Simulation summary

A neutral Hf vacancy in Hf2TaPt9 (P4/mmm) (24-atom cell, from the pure elements) was studied in OFR2 (remark: doubtful: it includes the strain energy of another functional's geometry), where its formation energy equals 3.27 eV. As_Ge in Fe6AlGe (iron aluminum germanide) (#123) (1/4 substitution) was studied in GGA-PBEsol, where its density of states within about 0.4 eV of the Fermi level equals 0.770 states/eV per atom, its spin polarisation near the Fermi level equals -45.72 %, its net spin moment of the cell equals 52.35 μB and its largest spin moment on one atom equals 2.297 μB. Within PET-OMat-S (machine-learned potential), the Ti-Cu-Zn compound Ti3CuZn2 (#123) (remark: doubtful: the cell is unstable against strain in DFT) is found to have a bulk modulus of 109 GPa. Within DFT-LDA, the (10-10) surface of Pt2ZnGe2 (platinum zinc germanide) (#164) (thickness t = 11.2 Å) is found to have a work function of 5.06 eV. Cu_Zn (q = 0) (site 1 of 2) in Ag-Cu-Zn compound AgCuZn2 (#119) (36-site supercell, all Δμ = 0 relative to the elemental phases) was studied in GGA-PBEsol, where its formation energy equals 0.23 eV. Within PET-MAD-S 1.6 (machine-learned potential), Rb4SeTe (R-3m) is found to have a shear modulus (Hill average) of 6.30 GPa, a Young's modulus (Hill average) of 16.35 GPa, an elastic constant C11 of 21.38 GPa, an elastic constant C12 of 9.24 GPa, an elastic constant C13 of 9.66 GPa and an elastic constant C33 of 21.09 GPa. Al substituting for Sn in a sheet of SnPtSe4 (25% Al) was studied in r²SCAN, where its height between the outermost atoms equals 3.026 Å, its mean distance from the doped site to its 6 nearest neighbours equals 2.569 Å and its change in area per atom equals -2.533 %. Within GGA-PBEsol, the Ba-Zn-Ga compound BaZn2Ga6 (#123) (remark: doubtful) is found to have a density of states within about 0.4 eV of the Fermi level of 0.336 states/eV per atom. Within PBEsol+D3(BJ), the (010) surface of Sr2SnO2S2 (#12) (thickness t = 9.5 Å) is found to have an ionization potential of 3.73 eV. The (11-20) surface of Sc2SnN (scandium tin nitride) (#166) (thickness t = 9.8 Å) was studied in HSE, where its density of states within about 0.2 eV of the Fermi level equals 0.379 states/eV per atom. the Sc-Pd-Ni-Zn compound Sc4Pd2NiZn (#166) was studied in r²SCAN, where its formation energy equals -0.68 eV per atom. Within HSE, the (101) surface of La-Rh-Pd compound La4RhPd (#124) (thickness t = 9.5 Å) is found to have a calculated band gap of 0.00 eV.